{"formula": "pristine TiN(100)", "case": "C atom (bonded to 2 H, N and C; C-N 1.45 Å, C-C 1.53 Å) of intact adsorbed Hf(NEtMe)4, adsorbed at a surface density of 0.56 × 10¹⁴ per cm²", "xc": "r²SCAN on r²SCAN+rVV10 geometries", "Bader atomic charge q(C) in the electronic ground state [e]": 0.51}
{"formula": "missing arsenic atom near the interface of Al0.25Ga0.75As coherently grown on GaAs(001)", "case": "0.7 Å inside the GaAs layer from interface no. 1, 4-fold Ga coordination", "xc": "HSE", "remark": "one site in one model; the defect moves or rebonds away from this site", "M_tot (spin) for charge state -2 [Bohr magnetons]": 1, "nearest Ga–Ga spacing across the vacancy for q = -2 [Å]": 2.47, "largest atomic Hirshfeld spin population, on Ga, charge state -2 [Bohr magnetons]": 0.19}
{"formula": "low-cristobalite SiO2(101) (single-silanol coverage: 4.9 nm⁻²)", "case": "band of the O-H stretch of hydrogen-bonded OH bonded to Si (one mode per cell) at the reacting site after the step O-H* + Ir(EtCp)(cod) → O-Ir(cod)* + EtCpH (cod = 1,5-cyclooctadiene), computational cell 1.6 nm² in area", "xc": "r²SCAN+rVV10", "remark": "not checked against measurements; the product may have lower forms", "out-of-plane IR intensity per cell [km/mol]": 27}
{"formula": "the reactant complex of the gas-phase ligand exchange Cu(hfac)(cod) + BH3 → CuH(cod) + BH2OC(CF3)(CHC(CF3)(O))", "case": "singlet; cod: 1,5-cyclooctadiene, hfac: hexafluoroacetylacetonate", "xc": "ωB97X-D3(BJ)", "boron–oxygen distance for the bond that the reaction forms [Å]": 1.65, "B-O MBO (bond formed on reaction)": 0.45}
{"formula": "interstitial Mo in amorphous ZrSiO4", "case": "q = +2, cell-to-cell mean", "xc": "HSE06 on r²SCAN geometries", "remark": "not checked against measurements; a learned potential made the glass", "migration barrier over 10 Å from the lowest-energy site [eV]": 2.48}
{"formula": "otherwise H-covered Ge(110)", "case": "reaction SnCl3* + H* → SnCl2* + HCl(g) (elimination from an adsorbed fragment; the group's Cl leaves with the other site's H) at two bonded surface atoms (Ge-SnCl3 and Ge-H), 1.36 nm² cell", "xc": "HSE06-D3(BJ)//r²SCAN+rVV10", "remark": "not checked against measurements", "reaction energy to separated products at the most favourable site found [eV]": 1.06}
{"formula": "H-covered 4H-SiC(11-20)", "case": "reaction SiH2Cl2(g) + H* → SiH2Cl* + HCl(g) (exchange with a surface group; the molecule's Si atom gives one of its own H atoms to the leaving group, and takes the surface's) at a surface Si atom, 1.07 nm² cell", "xc": "HSE06-D3(BJ)//r²SCAN+rVV10 with a ωB97M-V cluster correction", "remark": "not checked against measurements; a lower path may exist", "energy barrier relative to the adsorbed reactants [eV]": 2.84, "E_TS relative to the separated reactants [eV]": 2.45, "reverse activation energy relative to the adsorbed products [eV]": 1.87, "overall barrier for reaction and desorption, taken as the largest uphill energy difference from any earlier to any later state [eV]": 2.84}
{"formula": "SiH3CH3* → SiH2CH3* + H* on Cl-precovered, Si-terminated tetragonal WSi2(112) (8.0 Cl/nm²)", "case": "slab area 1.24 × 10⁻¹⁴ cm² per cell", "xc": "optB88-vdW//rev-vdW-DF2", "remark": "the same calculation in rev-vdW-DF2 missed its lab check on clean surfaces' barriers; the surface itself rearranges; the layer rearranges into a lower form than its reference; the layer has a lower arrangement that the search missed; counts from the reactant's rearranged layer; the top may be too high, as its layer is in a higher form than the reactant's; may include a further rebuilding of the surface", "barrier height from the adsorbed reactant to the transition state [eV]": 1.90}
{"formula": "hydroxylated bixbyite In2O3(111), OH_br density = 3.4 nm⁻² (br = bridging)", "case": "reaction O-H* + Ta(NMe2)5 → O-Ta(NMe2)4* + HNMe2 (first ligand exchange), slab model with a 1.78 nm² lateral cell", "xc": "rev-vdW-DF2//r²SCAN+rVV10", "remark": "not checked against measurements; charge probably enters the slab's conduction band, so it's sensitive to the k-mesh and method", "ΔE_rxn from the separated reactants to the adsorbed products, prior to desorption [eV]": -1.75, "product desorption energy [eV]": 0.56}
{"formula": "La_Al substitutional defect at the 180° DW on (10-10) in wz-AlN", "case": "IDB* zigzag inversion boundary, net charge 0 on the defect, defect density on the wall 1 per 185 Å²", "xc": "r²SCAN+rVV10", "remark": "not checked against measurements; a deeper place may be missing", "defect binding energy at the domain wall, where positive values favour binding [eV]": 0.071}
{"formula": "bare wurtzite ZnO(10-10)", "case": "C atom (bonded to 3 H and O) of intact adsorbed MeOH, coverage 0.75 per nm²", "xc": "PBEsol ΔSCF on r²SCAN+rVV10 geometries", "remark": "not checked against measurements", "C 1s BE shift referenced to C with 3 H and one O as bonded neighbours in methanol vapour [eV]": -0.81}
{"formula": "amorphous oxide of In and Zn in the atomic ratio 1:3", "case": "Zn atom (bonded to 4 O at 1.90 to 2.05 Å) (the higher in coupling of 2 such), pristine structure from quench run 6", "xc": "LAK on r²SCAN geometries", "remark": "such values missed their lab check; a learned potential made the glass", "QCC C_Q for Zn-67 [MHz]": 21.9}
{"formula": "pristine AlN(10-10)", "case": "Zr atom (in C9H17N2Zr; bonded to 2 N and 5 C, and to 2 N and Al of the surface) of reacted ZrCp(NMe2)3 (split into C9H17N2Zr (on Al and N) and C2H6N (on Al)), adsorbed at a surface density of 0.59 × 10¹⁴ per cm²", "xc": "r²SCAN ΔSCF on r²SCAN+rVV10 geometries", "remark": "its lab check passed, but had no case like this; its calibration, in a metal, may not carry over; other products may be lower; less sure, as electrons probably drifted into a level that the hole pulls down; less sure for a transition metal in a compound", "BE(Zr 3d5/2) relative to E_vac of the surface prior to adsorption (single-line experimental calibration) [eV]": 186.73}
{"formula": "Ru2Al3", "sg": "I4/mmm", "case": "Fe migration by the vacancy mechanism, on Ru's site, paired with a vacancy of Ru", "xc": "optB86b-vdW on r²SCAN geometries", "remark": "not checked against measurements", "E_b(solute–vacancy), with E_b > 0 for attraction [eV]": 0.20}
{"formula": "ordered Mg0.75Cd0.25Te", "sg": "#215", "case": "Ta_Cd center, ordered phase of the alloy", "xc": "DD-RSH-CAM", "remark": "spin-orbit coupling matters here, and is left out; less sure for a partly filled d or f shell", "trap level E_t − E_v (2+/+) [eV]": 0.74, "trap depth E_c − E_t (2+/+) [eV]": 2.62, "trap level E_t − E_v (+/0) [eV]": 2.41, "trap depth E_c − E_t (+/0) [eV]": 0.95}
{"formula": "pre-reaction complex of the gas-phase abstraction Nb(N(CH3)2)5 + H → Nb(CH3NCH2)(N(CH3)2)4 + H2", "case": "multiplicity = 2", "xc": "PBE0-D3(BJ)//ωB97X-D3(BJ)", "remark": "not checked against measurements", "enthalpy change from the free reactants at 298 K [kJ mol⁻¹]": -54.0}
{"formula": "thermal ALD of Pt on Pt(111) from Pt(MeCp)(CH3)3, then CH3CH(CH3)OH", "case": "doses: 10 Pa for 2 s then 100 Pa for 10 s, with 5 s purges", "xc": "a mean-field microkinetic model on optB88-vdW//rev-vdW-DF2 (worse than guessing on published processes)", "remark": "this model missed its lab check; the model has no sink for the precursor's carbon, so any that stays limits growth; no growth of Pt, with solid C favoured; that may be false, as this functional puts deposition too far uphill", "net GPC (Pt, 100 °C) [atoms/nm²]": 0.0090, "net GPC (Pt, 200 °C) [atoms/nm²]": 0.0064, "net GPC (Pt, 300 °C) [atoms/nm²]": 0.00, "net GPC (Pt, 400 °C) [atoms/nm²]": 0.00}
{"formula": "AlSb", "sg": "F-43m", "case": "Cd on Al's site at the Al core of the 30° Shockley partial, Burgers vector 1/6⟨112⟩, line along ⟨110⟩, glide plane (111), core structure: glide set, with its core atoms paired along the line, one defect per 17.5 Å of line", "xc": "r²SCAN", "d_NN(Cd) at the dislocation core, q = -1 [Å]": 2.80, "net atomic charge of Cd at the dislocation core from Löwdin population analysis, charge state -1 [e]": 1.19, "distance from the dislocation core center to the most stable site, q = -1 [Å]": 3.8, "excess Voronoi volume of its most stable site in the clean dislocation core, for charge state -1 [%]": 4.5}
{"formula": "Ni substituting for Al at the Σ5 (310)[001] symmetric tilt grain boundary in RhAl with the CsCl structure", "case": "solute swapped for an Al atom 1.3 Å from the plane of the boundary, one per 0.84 nm² of boundary area", "xc": "r²SCAN", "remark": "not checked against measurements", "ΔE_seg from a substitutional site in bulk RhAl (negative = attractive) [eV]": -0.35}
{"formula": "a 2-atom Sb cluster on bare θ-TaN(0001), ending in Ta", "case": "unreacted with the surface", "xc": "GGA-PBEsol", "remark": "the same calculation in r2SCAN+rVV10 missed its lab check", "E_upright/heaped − E_flat [eV]": 3.84}
{"formula": "zinc-blende GaP", "sg": "F-43m", "case": "O on P's site next to O on P's site, charge -2, atom: O with 3 Ga at 1.94 to 1.99 Å, part of the defect", "xc": "PBEsol ΔSCF on r²SCAN geometries", "remark": "such values missed their lab check; one k-point can split like atoms by about 0.3 eV", "ΔE_B(O 1s) relative to O_P (q = +1) [eV]": -0.93}
{"formula": "gas-phase reaction InMe2(GeH3) → InMe2 + GeH3", "xc": "a collision-limit estimate on PBE0-D3(BJ)", "remark": "not checked against measurements", "log10 of the upper-bound first-order rate constant (s⁻¹) in the high-pressure limit at 200 °C": -10.0, "log10 of the upper-bound first-order rate constant (s⁻¹) in the high-pressure limit at 300 °C": -5.2, "log10 of the upper-bound first-order rate constant (s⁻¹) in the high-pressure limit at 400 °C": -1.8}
{"formula": "HfN(100) surface step HfHNF(a) → HfHF(a) + N(a) (Hf/N-terminated face)", "xc": "RPBE//rev-vdW-DF2", "barrier height from the adsorbed reactant to the transition state [eV]": 3.16}
{"formula": "reaction Ru(CH2CHCHCH2)(PhEt)* + O* → Ru(PhEt)* + CH2CHCHCH2O* on Ru(0001) precovered with 5.0 O per nm²", "case": "1.59 nm² cell, PhEt: ethylbenzene", "xc": "r²SCAN+rVV10//rev-vdW-DF2", "remark": "the same calculation in rev-vdW-DF2 missed its lab check on clean surfaces' barriers; a pose with a barely broken bond is lower; an adsorbed state may be short-lived; the barrier may be far too high, as the path may not begin at the reactant's lowest pose; only an estimate, as no saddle converged", "E_a relative to separately adsorbed reactants [eV]": 2.23}
{"formula": "adsorbate-free InSb(110)", "case": "reaction H2S(g) → SH* + H* (dissociative adsorption; SH goes to the In atom and H to the Sb atom) at two bonded surface atoms (bare In and bare Sb), slab model with a 1.80 nm² lateral cell", "xc": "transition-state theory on ωB97M-V//r²SCAN+rVV10", "remark": "r2SCAN+rVV10 missed its lab check on barriers", "log10 of the number of barrier crossings per second per free site from the gas at 1 Torr, 300 °C": -2.9, "log10 of the number of barrier crossings per second per free site from the gas at 1 Torr, 400 °C": -2.0, "log10 of the number of barrier crossings per second per free site from the gas at 1 Torr, 500 °C": -1.4, "log10[k(300 °C)/s⁻¹], starting from the adsorbed state": 2.0, "log10[k(400 °C)/s⁻¹], starting from the adsorbed state": 3.6, "log10[k(500 °C)/s⁻¹], starting from the adsorbed state": 4.8}
{"formula": "ordered InAs0.25P0.75", "sg": "#215", "case": "Mn_i center, ordered phase of the alloy", "xc": "r²SCAN+rVV10", "d_min(Mn–P), q = +2 [Å]": 2.49}
{"formula": "initial complex formed between RhCl3 and CH3CH2I in the gas phase before the oxidative-addition step that yields Rh(C2H5)Cl3I", "case": "spin-zero state", "xc": "ωB97X-D3(BJ)", "distance between the C and I atoms whose bond is broken in the reaction [Å]": 2.14, "C–I Mayer BO (bond cleaved in the reaction)": 0.98, "rhodium–carbon distance for the bond that the reaction forms [Å]": 3.67, "Rh-C MBO (bond formed on reaction)": 0.00, "rhodium–iodine distance for the bond that the reaction forms [Å]": 2.66, "Rh-I MBO (bond formed on reaction)": 0.60}
{"formula": "otherwise clean (110)-oriented GaAs surface", "case": "reaction AsH2C(CH3)3(g) + Cl* → AsHC(CH3)3* + HCl(g) (exchange with a surface group; the molecule's H atom bonds to the surface group's Cl atom, and the rest of the molecule stays on the surface) at a surface Ga atom, with an H-terminated As neighbour, 1.35 nm² supercell", "xc": "RPBE//r²SCAN+rVV10", "remark": "not checked against measurements", "adsorption energy of the reactant before it reacts (negative values mean binding) [eV]": -0.11, "energy of the separated products relative to the separated reactants [eV]": 1.10}
{"formula": "reaction Ni(Me-amd)2(g) + 1/3 Si3H8(g) → NiSi(s) + 2 CH3NC(CH3)NCH2(g) + 7/3 H2(g)", "case": "Me-amd: N,N'-dimethylacetamidinate", "xc": "rev-vdW-DF2", "remark": "this method missed its lab check, putting depositions too far uphill", "reaction energy without zero-point or thermal corrections [eV]": 0.58, "reaction free energy ΔG(T = 200 °C, p_i = 1 bar for each gas) [eV]": -1.62, "reaction free energy ΔG(T = 300 °C, p_i = 1 bar for each gas) [eV]": -2.00, "reaction free energy ΔG(T = 400 °C, p_i = 1 bar for each gas) [eV]": -2.38}
{"formula": "a single Zr adatom at an A step (with a square microfacet) of Re(0001)", "xc": "transition-state theory on r²SCAN+rVV10", "remark": "this method missed its lab check on barriers", "step-edge diffusion hop rate per path along the lower side of the step at 25 °C [s⁻¹]": 7.8e+09, "step-edge diffusion hop rate per path along the lower side of the step at 100 °C [s⁻¹]": 2.5e+10, "step-edge diffusion hop rate per path along the lower side of the step at 250 °C [s⁻¹]": 9e+10}
{"formula": "Si(100)-(2×1), with one NH2 and one H on each dimer, and every NH2 on the same side of the row", "case": "band of the symmetric N-H stretch of NH2 bonded to Si (4 modes per cell) at the reacting site before the step N-H* + MoO2Cl2 → N-MoO2Cl* + HCl, 1.2 nm² cell", "xc": "r²SCAN+rVV10", "remark": "not checked against measurements", "out-of-plane IR intensity per cell [km/mol]": 14}
{"formula": "BiSbTe3", "sg": "P2/m", "case": "In on Sb's site, an ordered alloy, with the pure elements as reservoirs", "xc": "HSE", "remark": "an unsure finite-size correction; not checked against measurements", "ΔH_f (E_F = E_VBM + E_g/2) [eV]": -0.49, "ground-state defect charge for E_F − E_V = E_g/2 [e]": 0.00, "defect formation energy of the 0 charge state for E_F at the valence band edge [eV]": -0.49}